First-principles data

Compound & Case & Method & Remark & ¹¹⁵In quadrupolar coupling constant C_Q [MHz] & EFG asymmetry parameter η \\
\hline
a-In–Ga–Zn–O with cation ratio In:Ga:Zn = 1:2:1 & In atom (neighbours O at 2.02, 2.05, 2.23, 2.29, 2.33 and 2.60 Å; nearest metal Ga at 3.24 Å; 2.66 Å from the defect) at interstitial H (charge +1; as a hydroxyl; nearest metals Ga at 2.5 Å, In at 2.7 Å, Zn at 2.7 Å, In at 2.9 Å and Ga at 2.9 Å) & HSE06 on r2SCAN geometries & such values missed their lab check, which had only other elements; a learned potential made the glass & -424 & 0.31 \\